Computed values

rev-vdW-DF2 gives atomic Cl coadsorbed with 23.4 preadsorbed B atoms per nm² on Mo(321) (slab cell with a surface area of 1.11 nm²) (remark: the surface itself rearranges; the layer rearranges into a lower form than its reference) a shortest bond from adsorbate Cl to surface B of 1.76 Å.